Calculations on YPd2B2C (I4/mmm) with PET-OMat-S (machine-learned potential) yield a mean atomic volume of 12.8 Å³/atom.

Calculations on K2LiGaF6 (Fm-3m) with r²SCAN yield a lowest zone-center optical phonon frequency (negative if imaginary) of 103.2 cm⁻¹, a relative permittivity ε$_r$ (electronic contribution, averaged over directions) of 2.104, a mean long-wavelength refractive index of 1.450 and a refractive index difference n$_e$ − n$_o$ of 0.000.

With HSE, we obtain for ZnPtSb (F-43m) a mean atomic volume of 19.8 Å³/atom.

With GGA-PBEsol, we obtain for tetragonal Cu$_2$SiO$_4$ (#122) ((001) in-plane biaxial strain of +0.8%) (remark: doubtful; without LO-TO splitting) a maximum zone-center phonon frequency (no LO-TO splitting) of 846 cm⁻¹.

Calculations on cubic Y$_2$Sc$_6$C (#225) with GGA-PBEsol yield a DOS within ~0.2 eV of E$_F$ of 1.683 states/eV per atom, a G$_H$ of 20.73 GPa, a Young's modulus E in the Hill approximation of 54.69 GPa, a single-crystal elastic constant C11 of 63.41 GPa, a single-crystal elastic constant C12 of 43.88 GPa and a single-crystal elastic constant C44 of 34.13 GPa.

With r²SCAN, we obtain for orthorhombic silver aluminium sulfide (#33) (at 2 GPa) (remark: without LO-TO splitting) a maximum zone-center phonon frequency (no LO-TO splitting) of 475 cm⁻¹.

Calculations on trigonal BeZn$_2$Se$_3$ (#156) with HSE yield a computed E$_g$ (direct) of 2.974 eV.

With GGA-PBEsol, we obtain for tetragonal TaWPd$_2$ (#99) (remark: doubtful: the cell is unstable against strain in DFT) a single-crystal elastic constant C11 of 252.9 GPa, a single-crystal elastic constant C12 of 306.7 GPa, a single-crystal elastic constant C13 of 185.8 GPa, a single-crystal elastic constant C33 of 362.5 GPa and a single-crystal elastic constant C44 of 72.58 GPa.